Ta₃Nb₄Pd (space group Pmmm, no. 47)
functional: DFT (r2SCAN)
energy of formation: -0.1 eV/atom

CuPd₂Se₂ (space group Ibam, no. 72)
functional: DFT (r2SCAN)
interband ε2 (0.5 eV): 64
interband ε2 (0.75 eV): 55
interband ε2 (1 eV): 39
interband ε2 (1.25 eV): 26
interband ε2 (1.5 eV): 17
interband ε2 (2 eV): 11

CrTiO₄ (space group P2₁/c, no. 14)
functional: r2SCAN+U
volume: 10 Å³/atom

AuSnSe (space group Pnma, no. 62)
functional: r2SCAN+rVV10
field gradient Vzz (Sn): -25.9 ×10²¹ V/m²
field gradient's asymmetry (Sn): 0.72
field gradient Vzz (Se): -6.52 ×10²¹ V/m²
field gradient's asymmetry (Se): 0.35

NiPdZnGa (space group F-43m)
functional: DFT (r2SCAN)
interband ε2 (0.5 eV): 17
interband ε2 (0.75 eV): 5.2
interband ε2 (1 eV): 3.8
interband ε2 (1.25 eV): 5.6
interband ε2 (1.5 eV): 7.6
interband ε2 (2 eV): 7.0

Zr₃IrCu₂ (space group Cmmm, no. 65)
functional: DFT (r2SCAN)
unscreened plasma energy of free electrons: 4.11 eV
least unscreened plasma energy over polarisations: 3.17 eV
lowest plasmon: 13.69 eV
plasmonic quality −ε1/ε2 at 633 nm: 0.47
sunlight absorbed by an opaque piece: 39 %
daylight through a 10 nm film: 32 %

TaCoRh (space group P63/mmc)
functional: DFT (r2SCAN)
calculated band gap: 0.0 eV

Ni6BP2 (space group P-62m)
functional: DFT (r2SCAN)
reflectance (450 nm): 56 %
reflectance (550 nm): 55 %
reflectance (633 nm): 53 %
reflectance (650 nm): 53 %

La2CuTiO6 (space group P21/c)
functional: DFT (r2SCAN)
calculated band gap: 0.5 eV

Ca₂Ag₃RuO₆ (space group C2/m, no. 12)
functional: DFT (r2SCAN)
electron density of states mass: 1.8 m_e
effective density of conduction states at 300 K: 6.3e+19 per cm³
distance to the next conduction band of its spin: 0.53 eV
hole mass: 3.7 m_e
hole density of states mass: 5.0 m_e
effective density of valence states at 300 K: 2.8e+20 per cm³

CaPdUO₆ (space group P3̄1c, no. 163)
functional: DFT (r2SCAN)
electrons per atom (filled shells, Pd 4d): 7.8
band centre from the valence band top (filled shells, Pd 4d): -3.92 eV
electrons per atom (filled shells, U 6d): 1.6
band centre from the valence band top (filled shells, U 6d): -3.79 eV
electrons per atom (filled shells, U 5f): 2.5
band centre from the valence band top (filled shells, U 5f): -2.06 eV

Au₁₃Zn₃ (space group P4mm, no. 99)
functional: DFT (r2SCAN)
states at Fermi level with spin-orbit coupling: 0.27 per eV per atom